Task: estimate the HSE06 result for V4Nb in R-3m (at 12 GPa) (remark: without LO-TO splitting).
Answer: ω_max(Γ) 258 cm⁻¹

Task: estimate the HSE06 result for GaPd2ZnSr in I-4m2.
Answer: atomic volume 20.5 Å³ per atom

Q: What does PET-OMat-S (machine-learned potential) give for Ru2Mo2CN in Pm (remark: without LO-TO splitting)?
A: The ω_max(Γ) is 584 cm⁻¹.

Q: What does PBEsol give for Ba2CN2Br2 in C2/m?
A: The static ε_r is 8.2.

Q: What does r2SCAN give for Pb8S3Se4Te in R3m (remark: doubtful)?
A: The electron effective mass is 0.17 m0.

Q: What does CAM-B3LYP give for NbLi5O5 in C2/m?
A: The calculated band gap is 7.89 eV.

Q: What does r2SCAN+SOC give for Pd2Nb5Hf in Immm (+2% equibiaxial strain in (100))?
A: The calculated band gap is 0.00 eV.

Q: What does r2SCAN+rVV10 give for TaNb2S2Se4 in P3m1 (remark: without LO-TO splitting)?
A: The ω_max(Γ) is 376 cm⁻¹.

Task: estimate the PET-OMat-S (machine-learned potential) result for NiRh3Mg4 in R-3m.
Answer: Hill shear modulus 54.48 GPa, Young's modulus E in the Hill approximation 139.8 GPa, C11 192.2 GPa, C12 71.39 GPa, C13 58.57 GPa and C33 207.5 GPa

Q: What does r2SCAN give for Zn3Mg2STe4 in R3m?
A: The electron effective mass is 0.18 m0.

Q: What does PBEsol give for WVAl in P3m1?
A: The atomic volume is 14.5 Å³ per atom.

Q: What does PBEsol give for BaPb3S4 in Cmmm (-1.6% uniaxial strain along [010])?
A: The frequency of the lowest Γ-point optical mode (negative values denote imaginary frequencies) is -30.20 cm⁻¹.

Task: estimate the WC result for MnCoPtNi in Pmmm (-0.75% biaxial strain in the (001) plane).
Answer: net magnetization 1.38 μB/atom

Task: estimate the HSE06 result for TlSrB2O6 in R-3.
Answer: E_f -1.93 eV/atom

Task: estimate the PBEsol result for La6As3P in Cm (+0.5% uniaxial strain along [100]) (remark: without LO-TO splitting).
Answer: ω_max(Γ) 252 cm⁻¹

Task: estimate the HSE06 result for In2Al4P3As3 in P3m1 (-2% biaxial strain in the (0001) plane).
Answer: calculated band gap 1.15 eV